{"compound": "gas-phase reaction [LuH3]2 → 2 LuH3", "method": "a collision-limit estimate on PBE0-D3(BJ)", "remark": "not checked against measurements", "log10 k_∞ (s⁻¹), upper bound, 200 °C": -10.2, "log10 k_∞ (s⁻¹), upper bound, 300 °C": -5.1, "log10 k_∞ (s⁻¹), upper bound, 400 °C": -1.5}
{"compound": "the gas-phase reaction Pd(guan)2 → Pd(guan) + guan", "system": "guan: N,N'-diisopropyl-2-dimethylamidoguanidinato", "method": "a collision-limit estimate on r²SCAN-D4//PBE0-D3(BJ)", "remark": "not checked against measurements", "log10 k_∞ (s⁻¹), upper bound, 200 °C": -14.8, "log10 k_∞ (s⁻¹), upper bound, 300 °C": -8.3, "log10 k_∞ (s⁻¹), upper bound, 400 °C": -3.7}